Computed values

Task: estimate the PBEsol result for the PdNi3 (10-10) surface (R-3m) (film thickness 4.4 Å).
Answer: DOS near EF (about ±0.2 eV) 1.831 states/eV per atom, spin polarization ratio near the Fermi energy -79.18 % and highest spin magnetic moment among all atomic sites 0.868 Bohr magnetons

Q: What does PBEsol give for the FeCo4 (10-10) surface (P-3m1) (film thickness 8.5 Å)?
A: The DOS near EF (about ±0.2 eV) is 1.016 states/eV per atom, the spin polarization ratio near the Fermi energy is -63.47 % and the highest spin magnetic moment among all atomic sites is 2.767 Bohr magnetons.

Task: estimate the HSE06 result for the (100) surface of HfPd2Cu (Pmmn) (9.1 Å film).
Answer: DOS near EF (about ±0.2 eV) 0.413 states/eV per atom

Task: estimate the r2SCAN+rVV10 result for the La3Rh2AgIn3 (10-10) surface (P-62m) (film thickness 6.5 Å) (remark: doubtful).
Answer: DOS near EF (about ±0.2 eV) 0.654 states/eV per atom

Q: What does LDA give for the MgNiIn (100) surface (Pnma) (film thickness 17.0 Å)?
A: The DOS near EF (about ±0.2 eV) is 0.551 states/eV per atom.

Q: What does r2SCAN give for the Ag4Cu (100) surface (C2/m) (film thickness 9.4 Å)?
A: The DOS near EF (about ±0.2 eV) is 0.267 states/eV per atom.

Task: estimate the mBEEF result for the TiTe4 (110) surface (P4/mcc) (film thickness 13.7 Å).
Answer: DOS near EF (about ±0.2 eV) 0.262 states/eV per atom

Task: estimate the PBEsol result for the Ag2CrO2 (10-10) surface (P-3m1) (film thickness 5.0 Å).
Answer: DOS near EF (about ±0.2 eV) 0.264 states/eV per atom, spin polarization ratio near the Fermi energy 70.61 % and highest spin magnetic moment among all atomic sites 2.151 Bohr magnetons

Task: estimate the PBEsol result for a film, in (100) orientation, of SrFeCoSi2 (approximately 12 Å thick, with Ca on the outermost Sr sites).
Answer: DOS near EF (about ±0.2 eV) 0.648 states/eV per atom, spin polarization ratio near the Fermi energy -6.21 % and highest spin magnetic moment among all atomic sites 1.744 Bohr magnetons

Task: estimate the WC result for the LaPdCuGa (11-20) surface (R3m) (film thickness 8.7 Å).
Answer: DOS near EF (about ±0.2 eV) 0.767 states/eV per atom

Q: What does PBEsol give for the ScZr8 (001) surface (I4/mmm) (film thickness 4.4 Å) (remark: doubtful)?
A: The DOS near EF (about ±0.2 eV) is 1.290 states/eV per atom.

Q: What does r2SCAN give for KLiHgF6 (P312)?
A: The DOS near EF (about ±0.2 eV) is 1.128 states/eV per atom.

Q: What does HSE06 give for a film, in (110) orientation, of MgPdAuZn (approximately 13 Å thick, with Ag on the outermost Au sites)?
A: The DOS near EF (about ±0.2 eV) is 0.330 states/eV per atom.

Task: estimate the HSE06 result for the Au5Cu4Ga2 (100) surface (C2/m) (film thickness 8.6 Å).
Answer: DOS near EF (about ±0.2 eV) 0.242 states/eV per atom

Task: estimate the optB88-vdW result for V5Mo (C2/m).
Answer: DOS near EF (about ±0.2 eV) 1.470 states/eV per atom

Task: estimate the r2SCAN+SOC result for VRh5 (Cmmm).
Answer: DOS near EF (about ±0.2 eV) 0.742 states/eV per atom

Q: What does rVV10 give for a sheet of TaMo2S3Se3 (Cm) (2 layers)?
A: The DOS near EF (about ±0.2 eV) is 0.406 states/eV per atom.

Q: What does r2SCAN+SOC give for the Ti3MoCu2 (110) surface (P4/mmm) (film thickness 6.7 Å)?
A: The DOS near EF (about ±0.2 eV) is 1.221 states/eV per atom.

Q: What does r2SCAN give for the In3Se2 (100) surface (Fdd2) (film thickness 6.1 Å)?
A: The DOS near EF (about ±0.2 eV) is 0.377 states/eV per atom.

Task: estimate the PBEsol result for a (11-20) film of BaAg2Al (about 11 Å thick (on the ordered crystal's own axes)).
Answer: DOS near EF (about ±0.2 eV) 0.776 states/eV per atom

Task: estimate the PBEsol result for PtAl4Ge (P4/mmm).
Answer: DOS near EF (about ±0.2 eV) 0.236 states/eV per atom

Q: What does PBEsol give for a film, in (11-20) orientation, of Ti2InN (around 9 Å in thickness, indices relative to the ordered structure's axes, outermost In exchanged for Sc)?
A: The DOS near EF (about ±0.2 eV) is 0.898 states/eV per atom, the spin polarization ratio near the Fermi energy is 2.70 % and the highest spin magnetic moment among all atomic sites is 0.549 Bohr magnetons.

Task: estimate the PBEsol result for a film, in (10-10) orientation, of La2Ir (approximately 11 Å thick).
Answer: DOS near EF (about ±0.2 eV) 0.979 states/eV per atom

Q: What does HSE06 give for ScPtNiGa (P63mc)?
A: The DOS near EF (about ±0.2 eV) is 0.536 states/eV per atom.